Relaxed structures from a DFT study of As on Al's site at the As core of the perfect 60° dislocation in AlAs (F-43m)

They can include metastable forms and reference structures, such as a clean host or a free molecule. Learned potentials proposed many of the starting structures, and made any amorphous part.

The defect in the dipole's cell (Al287As289, charge -2), relaxed in r2SCAN:
576
Lattice="18.933 -19.7561 -0.9002 22.6942 19.7561 0.4501 0 0 16.0645" pbc="T T T"
As 24.792 -0.431 -0.274
As 23.02 -3.71 -0.013
Al 18.323 -2.866 0.004
Al 25.332 -2.854 -0.017
Al 23.196 -6.17 0.124
As 16.064 -3.768 0.127
As 30.374 -3.405 0.128
As 20.661 -16.879 0.21
Al 23.033 -16.039 0.203
As 23.205 -13.569 0.231
Al 25.564 -12.765 0.234
As 25.625 -10.273 0.212
Al 20.943 -9.465 0.221
Al 27.967 -9.421 0.239
As 20.889 -7.003 0.162
As 27.98 -6.904 0.172
Al 30.321 -5.963 0.224
Al 16.122 -16.07 0.269
As 16.285 -13.613 0.335
Al 18.589 -12.771 0.269
As 18.641 -10.314 0.275
Al 16.268 -6.222 0.29
As 11.104 -0.529 0.265
Al 14.07 -9.509 0.407
As 14.014 -7.077 0.41
Al 11.724 -2.879 0.421
Al 32.943 -2.758 0.405
As 11.783 -10.307 0.531
Al 9.503 -6.344 0.648
As 33.714 -0.404 0.605
As 40.484 -0.44 0.592
Al 36.043 0.403 0.597
As 7.181 -7.043 0.751
As 9.568 -3.952 0.791
As 36.519 2.838 0.787
Al 5.186 -2.837 0.895
Al 34.477 7.032 0.917
Al 1.223 0.441 1.046
Al 32.144 3.951 0.989
As 32.161 6.357 1.028
As 5.761 -0.422 1.084
Al 8.204 0.348 1.072
As 8.848 2.772 1.118
Al 29.861 10.293 1.133
Al 30.321 0.865 1.246
As 29.861 3.249 1.223
Al 11.341 3.504 1.217
As 11.324 6.045 1.211
As 13.677 9.47 1.229
As 27.553 9.522 1.245
As 14.261 -0.377 1.26
As 25.331 6.18 1.327
Al 13.663 6.952 1.283
Al 27.584 7.091 1.251
As 20.689 9.444 1.333
Al 16.028 10.284 1.298
Al 22.998 10.286 1.314
As 23.061 12.747 1.336
As 16.097 12.767 1.291
Al 18.457 13.57 1.341
Al 25.364 13.617 1.301
As 16.235 2.86 1.405
Al 25.48 3.725 1.389
As 18.412 6.153 1.363
Al 20.725 6.979 1.367
As 18.665 16.034 1.392
As 25.556 16.07 1.376
Al 21.041 16.881 1.409
As 23.221 2.855 1.478
Al 18.551 3.683 1.453
Al 16.55 0.389 1.56
As 21.343 -0.448 1.704
As 28.267 -0.341 1.718
Al 23.618 0.412 1.707
As 19.512 -3.733 2.02
As 26.624 -3.643 2.03
Al 21.794 -2.883 1.965
As 24.407 -6.975 2.146
Al 28.965 -2.712 2.056
Al 19.544 -16.048 2.228
Al 22.051 -12.747 2.241
As 22.11 -10.279 2.231
Al 24.439 -9.45 2.213
Al 19.713 -6.189 2.166
Al 26.734 -6.117 2.159
As 17.215 -16.912 2.266
As 19.725 -13.588 2.271
As 29.124 -10.307 2.264
Al 17.499 -9.512 2.294
As 17.445 -7.069 2.267
As 31.486 -6.879 2.259
As 15.127 -2.791 2.255
Al 15.174 -12.774 2.359
As 15.204 -10.332 2.398
Al 12.942 -6.253 2.448
Al 33.873 -6.135 2.396
As 12.888 -3.789 2.392
As 34.044 -3.663 2.437
Al 36.477 -2.87 2.506
Al 32.541 0.661 2.521
Al 10.65 -9.519 2.563
As 10.66 -7.099 2.627
As 37.061 -0.454 2.622
Al 39.418 0.409 2.62
Al 6.07 -6.21 2.775
Al 8.476 -3.094 2.803
Al 35.467 3.747 2.811
As 6.163 -3.776 2.877
As 33.184 3.015 2.942
As 35.576 6.182 2.9
As 2.308 -0.409 3.048
As 9.024 -0.72 3.102
Al 4.683 0.443 3.082
As 5.24 2.876 3.11
Al 7.671 3.638 3.126
As 7.786 6.131 3.148
Al 31.024 7.104 3.069
As 31.015 9.525 3.12
As 12.644 2.764 3.249
As 28.731 6.32 3.25
Al 10.158 6.926 3.206
Al 12.512 10.35 3.219
Al 13.1 0.297 3.268
Al 28.79 3.891 3.296
As 14.882 6.139 3.313
Al 24.175 6.993 3.336
As 17.199 9.445 3.315
As 24.132 9.452 3.315
Al 19.532 10.267 3.339
Al 26.412 10.333 3.253
As 19.604 12.734 3.347
As 26.454 12.77 3.294
Al 21.934 13.577 3.35
As 26.604 2.909 3.419
Al 14.98 3.65 3.376
As 21.884 6.144 3.38
Al 17.218 6.967 3.358
As 22.146 16.036 3.407
Al 24.482 16.916 3.395
As 19.749 2.831 3.48
Al 22.04 3.681 3.469
As 17.809 -0.498 3.619
As 24.845 -0.418 3.747
Al 20.093 0.371 3.656
Al 27.101 0.499 3.691
As 23.027 -3.703 4.001
Al 18.317 -2.926 4.016
Al 25.34 -2.85 3.998
Al 23.199 -6.166 4.141
As 30.356 -3.418 4.136
As 20.665 -16.878 4.228
Al 23.035 -16.038 4.221
As 23.203 -13.568 4.249
As 25.622 -10.274 4.229
Al 20.942 -9.467 4.24
As 20.892 -7.003 4.182
As 27.975 -6.909 4.188
Al 30.314 -5.968 4.237
Al 16.108 -16.076 4.285
Al 18.587 -12.777 4.29
Al 25.562 -12.766 4.251
As 18.641 -10.321 4.303
Al 27.964 -9.423 4.256
Al 16.323 -6.385 4.34
As 16.171 -3.999 4.262
As 11.149 -0.603 4.332
As 16.28 -13.619 4.354
Al 14.058 -9.538 4.425
As 14.019 -7.113 4.448
Al 32.896 -2.745 4.423
As 11.771 -10.335 4.548
Al 11.702 -2.97 4.453
As 40.511 -0.449 4.611
As 33.509 -0.338 4.565
Al 35.923 0.415 4.604
Al 9.49 -6.365 4.653
As 7.167 -7.047 4.76
As 9.519 -3.977 4.756
As 36.494 2.837 4.799
Al 5.183 -2.84 4.906
Al 34.465 7.004 4.931
Al 32.148 3.889 4.998
As 32.153 6.305 5.046
As 5.751 -0.422 5.096
Al 8.185 0.349 5.09
Al 1.237 0.441 5.063
As 8.849 2.768 5.137
Al 29.853 10.293 5.144
Al 11.353 3.478 5.236
As 11.327 6.026 5.229
Al 27.567 7.118 5.241
As 13.675 9.463 5.246
As 27.541 9.54 5.247
As 29.909 3.071 5.276
As 25.325 6.181 5.342
Al 13.662 6.944 5.3
As 20.687 9.44 5.348
Al 16.027 10.275 5.314
Al 22.997 10.284 5.328
As 16.099 12.757 5.308
Al 25.364 13.613 5.318
As 14.405 -0.587 5.427
As 16.237 2.823 5.42
Al 25.467 3.725 5.426
As 18.409 6.14 5.379
Al 20.722 6.973 5.383
As 23.059 12.746 5.35
Al 18.459 13.564 5.357
As 18.671 16.025 5.408
As 25.553 16.068 5.39
Al 21.045 16.877 5.424
As 23.211 2.855 5.493
Al 18.55 3.668 5.465
Al 16.635 0.359 5.6
As 21.332 -0.45 5.702
As 28.273 -0.376 5.741
Al 23.606 0.411 5.701
As 19.529 -3.734 6.043
As 26.62 -3.65 6.049
Al 21.803 -2.881 5.984
Al 14.942 -2.957 6.107
Al 28.97 -2.743 6.082
Al 19.54 -16.049 6.243
Al 24.436 -9.451 6.229
As 24.404 -6.976 6.163
Al 19.722 -6.19 6.192
Al 26.73 -6.12 6.175
As 17.21 -16.913 6.278
As 19.722 -13.59 6.293
Al 22.048 -12.747 6.259
As 22.108 -10.279 6.25
As 29.125 -10.31 6.278
Al 17.51 -9.541 6.344
As 17.475 -7.11 6.345
As 31.486 -6.877 6.273
Al 15.176 -12.775 6.38
As 15.206 -10.335 6.42
Al 33.874 -6.132 6.404
As 34.049 -3.658 6.43
Al 30.175 0.921 6.44
Al 12.875 -6.284 6.462
As 12.755 -3.862 6.452
Al 36.482 -2.868 6.515
Al 10.631 -9.546 6.577
As 10.614 -7.14 6.64
As 37.052 -0.448 6.586
Al 39.413 0.409 6.61
Al 32.689 0.638 6.701
Al 6.068 -6.214 6.79
Al 8.483 -3.106 6.806
Al 35.485 3.75 6.839
As 6.165 -3.779 6.885
As 35.578 6.183 6.921
As 33.198 3.03 6.985
As 9.028 -0.73 7.105
As 2.308 -0.409 7.07
Al 4.683 0.444 7.101
As 5.24 2.876 7.126
Al 7.672 3.637 7.143
Al 31.015 7.099 7.072
As 30.998 9.513 7.13
Al 28.778 3.97 7.238
As 7.786 6.13 7.164
As 28.706 6.376 7.236
Al 10.16 6.92 7.219
Al 12.512 10.351 7.234
As 12.663 2.716 7.259
As 14.882 6.126 7.326
As 17.198 9.44 7.331
As 24.133 9.458 7.332
Al 26.417 10.322 7.277
As 26.454 12.762 7.312
Al 13.134 0.234 7.35
As 26.624 2.887 7.423
Al 14.987 3.635 7.389
As 21.892 6.154 7.397
Al 17.217 6.961 7.373
Al 24.181 7.002 7.353
Al 19.53 10.265 7.354
As 19.603 12.732 7.365
Al 21.933 13.575 7.366
As 22.144 16.035 7.426
Al 24.48 16.917 7.41
As 19.764 2.853 7.499
Al 22.051 3.693 7.488
As 17.874 -0.451 7.666
Al 20.148 0.403 7.683
Al 27.045 0.441 7.702
As 24.788 -0.431 7.753
As 23.026 -3.709 8.022
Al 18.34 -2.878 8.02
Al 25.334 -2.853 8.016
As 20.659 -16.88 8.245
Al 23.03 -16.039 8.236
As 25.623 -10.271 8.244
As 20.895 -7.003 8.208
As 27.978 -6.901 8.203
Al 23.2 -6.169 8.162
As 16.107 -3.763 8.152
As 30.373 -3.405 8.16
Al 16.121 -16.072 8.306
As 23.201 -13.569 8.265
Al 18.592 -12.784 8.32
Al 25.56 -12.764 8.265
As 18.65 -10.333 8.347
Al 20.944 -9.466 8.262
Al 27.965 -9.417 8.267
Al 16.279 -6.21 8.297
Al 30.32 -5.962 8.255
As 16.285 -13.616 8.375
Al 14.07 -9.505 8.44
Al 32.943 -2.758 8.438
As 11.139 -0.624 8.36
As 14.019 -7.074 8.454
Al 11.637 -3.008 8.47
As 11.784 -10.312 8.563
As 33.713 -0.404 8.638
As 40.482 -0.441 8.624
Al 36.042 0.402 8.631
Al 9.471 -6.379 8.672
As 7.151 -7.063 8.779
As 9.464 -3.993 8.791
As 36.517 2.838 8.822
Al 5.186 -2.842 8.917
Al 34.477 7.028 8.948
Al 32.144 3.948 9.02
As 5.755 -0.426 9.108
Al 8.188 0.343 9.094
Al 1.22 0.44 9.079
As 8.853 2.762 9.149
As 32.161 6.353 9.059
Al 11.361 3.463 9.24
As 11.33 6.017 9.237
Al 29.847 10.276 9.163
Al 30.32 0.863 9.278
As 29.86 3.247 9.254
Al 13.663 6.94 9.312
Al 27.58 7.084 9.282
As 13.677 9.461 9.258
As 27.541 9.512 9.276
Al 16.027 10.279 9.329
Al 22.997 10.285 9.345
As 16.096 12.764 9.323
Al 25.363 13.616 9.33
As 16.244 2.842 9.441
Al 25.482 3.724 9.42
As 18.411 6.148 9.396
As 25.328 6.178 9.358
Al 20.725 6.978 9.398
As 20.688 9.443 9.364
As 23.059 12.746 9.366
Al 18.458 13.568 9.373
As 18.667 16.032 9.425
As 25.555 16.069 9.402
Al 21.043 16.879 9.442
As 14.408 -0.536 9.493
As 23.224 2.858 9.51
Al 18.558 3.68 9.483
Al 16.649 0.386 9.628
As 21.353 -0.439 9.738
As 28.264 -0.341 9.748
Al 23.626 0.416 9.738
Al 21.802 -2.875 10.001
As 19.521 -3.716 10.056
As 26.623 -3.642 10.065
Al 14.927 -2.905 10.127
Al 28.964 -2.712 10.089
Al 24.441 -9.449 10.248
As 24.41 -6.973 10.183
Al 19.709 -6.172 10.203
Al 26.735 -6.115 10.192
As 17.215 -16.913 10.302
Al 19.545 -16.052 10.267
As 19.729 -13.594 10.318
Al 22.052 -12.747 10.278
As 22.113 -10.278 10.27
As 29.124 -10.302 10.286
Al 17.488 -9.474 10.34
As 17.428 -7.019 10.311
As 31.487 -6.878 10.289
Al 15.174 -12.763 10.395
As 15.203 -10.318 10.435
Al 33.874 -6.134 10.427
Al 12.87 -6.269 10.474
As 12.75 -3.848 10.46
As 34.045 -3.663 10.469
Al 36.478 -2.871 10.538
Al 10.63 -9.545 10.593
Al 32.54 0.663 10.554
As 10.612 -7.138 10.655
As 37.061 -0.454 10.655
Al 39.419 0.408 10.654
Al 6.062 -6.215 10.808
Al 8.454 -3.104 10.835
Al 35.467 3.751 10.845
As 6.143 -3.781 10.909
As 35.577 6.187 10.934
As 33.183 3.017 10.976
As 9.011 -0.728 11.117
As 2.308 -0.413 11.078
Al 4.681 0.44 11.111
As 5.239 2.873 11.137
Al 31.017 7.09 11.101
Al 7.669 3.637 11.152
As 7.786 6.131 11.174
Al 10.155 6.933 11.218
As 30.997 9.506 11.152
Al 12.513 10.352 11.246
As 12.653 2.746 11.281
Al 28.789 3.884 11.329
As 14.884 6.137 11.343
As 28.725 6.311 11.282
As 17.2 9.446 11.346
As 24.131 9.456 11.347
Al 26.41 10.333 11.286
As 26.447 12.769 11.327
Al 13.116 0.275 11.389
Al 14.986 3.648 11.409
As 21.89 6.158 11.412
Al 17.219 6.968 11.39
Al 24.18 6.999 11.368
Al 19.533 10.268 11.371
As 19.606 12.735 11.379
Al 21.937 13.576 11.383
As 22.152 16.035 11.44
Al 24.492 16.912 11.429
As 19.766 2.86 11.516
As 26.602 2.905 11.452
Al 22.055 3.698 11.502
As 17.872 -0.438 11.688
Al 20.145 0.411 11.703
Al 27.102 0.497 11.725
As 24.846 -0.418 11.782
As 23.024 -3.699 12.04
Al 18.329 -2.865 12.036
Al 25.339 -2.849 12.034
As 20.887 -6.992 12.217
As 27.978 -6.908 12.219
Al 23.197 -6.162 12.175
As 16.088 -3.73 12.185
As 30.357 -3.416 12.168
As 20.67 -16.884 12.262
Al 16.109 -16.072 12.317
Al 23.038 -16.041 12.252
As 23.208 -13.571 12.281
Al 18.583 -12.76 12.325
Al 25.566 -12.766 12.281
As 18.635 -10.297 12.339
As 25.626 -10.275 12.261
Al 20.941 -9.457 12.274
Al 27.967 -9.422 12.284
Al 16.267 -6.18 12.315
Al 30.316 -5.967 12.268
As 16.281 -13.612 12.387
As 11.117 -0.612 12.372
Al 14.064 -9.498 12.456
As 14.013 -7.064 12.469
Al 11.63 -2.991 12.473
Al 32.897 -2.744 12.455
As 11.779 -10.318 12.58
As 40.515 -0.45 12.643
As 33.51 -0.336 12.598
Al 35.924 0.418 12.636
Al 9.473 -6.372 12.686
As 7.153 -7.055 12.795
As 9.464 -3.986 12.809
As 36.495 2.841 12.832
Al 5.194 -2.844 12.952
Al 32.151 3.894 13.032
Al 34.47 7.017 12.965
As 5.745 -0.423 13.124
Al 8.176 0.348 13.106
Al 1.241 0.436 13.097
As 32.158 6.311 13.08
As 8.843 2.771 13.161
Al 11.33 3.529 13.233
As 11.319 6.061 13.241
Al 29.847 10.287 13.177
As 29.911 3.074 13.311
Al 13.663 6.956 13.326
Al 27.566 7.116 13.274
As 13.677 9.472 13.274
As 27.536 9.536 13.28
Al 16.029 10.28 13.346
As 16.102 12.761 13.34
As 18.414 6.155 13.413
As 25.324 6.181 13.375
Al 20.728 6.981 13.417
As 20.69 9.446 13.382
Al 23 10.287 13.362
As 23.061 12.748 13.385
Al 18.462 13.565 13.389
Al 25.367 13.613 13.355
As 18.674 16.026 13.44
As 25.561 16.067 13.43
As 14.382 -0.488 13.502
As 16.242 2.854 13.46
As 23.214 2.858 13.526
Al 18.559 3.686 13.501
Al 25.47 3.725 13.46
Al 21.049 16.876 13.456
Al 16.637 0.397 13.644
As 21.344 -0.439 13.749
Al 23.617 0.416 13.742
As 28.275 -0.375 13.775
Al 21.792 -2.875 14.02
As 19.503 -3.714 14.075
As 26.622 -3.651 14.083
Al 28.971 -2.742 14.115
As 24.406 -6.977 14.194
Al 19.708 -6.17 14.219
Al 26.732 -6.122 14.208
Al 14.886 -2.849 14.152
As 17.212 -16.912 14.308
Al 19.543 -16.049 14.272
As 19.726 -13.589 14.318
Al 22.052 -12.747 14.289
As 22.111 -10.279 14.278
As 29.126 -10.303 14.309
Al 24.44 -9.452 14.26
As 17.424 -7.006 14.323
As 31.487 -6.873 14.305
Al 15.178 -12.76 14.409
As 15.205 -10.316 14.446
Al 17.488 -9.466 14.352
Al 33.875 -6.13 14.436
Al 12.871 -6.253 14.489
As 12.737 -3.829 14.469
As 34.051 -3.657 14.461
Al 36.482 -2.867 14.546
Al 30.176 0.923 14.474
Al 10.635 -9.533 14.608
As 37.054 -0.447 14.617
Al 39.415 0.41 14.641
As 10.617 -7.125 14.672
Al 32.691 0.641 14.734
Al 6.072 -6.215 14.831
As 6.175 -3.782 14.94
Al 8.495 -3.113 14.879
Al 35.486 3.756 14.871
As 33.2 3.034 15.019
As 35.581 6.192 14.954
As 8.983 -0.726 15.128
As 2.313 -0.411 15.105
Al 4.688 0.441 15.137
Al 31.018 7.105 15.105
As 5.242 2.874 15.158
Al 7.671 3.639 15.172
As 7.788 6.132 15.195
Al 10.158 6.931 15.248
As 31.003 9.52 15.162
Al 13.058 0.439 15.33
As 12.62 2.862 15.261
Al 28.779 3.974 15.272
As 28.709 6.38 15.27
Al 26.42 10.322 15.312
Al 12.514 10.355 15.266
As 26.458 12.762 15.35
Al 14.983 3.672 15.425
As 14.885 6.156 15.357
As 21.893 6.154 15.431
Al 17.222 6.976 15.407
Al 24.182 7.002 15.386
As 17.202 9.452 15.364
As 24.135 9.458 15.366
Al 19.534 10.271 15.388
As 19.605 12.737 15.399
Al 21.936 13.577 15.401
Al 24.484 16.916 15.446
As 19.761 2.855 15.534
As 26.626 2.888 15.457
Al 22.05 3.692 15.521
As 22.147 16.036 15.46
As 17.855 -0.444 15.708
Al 20.136 0.404 15.722
Al 27.049 0.442 15.738
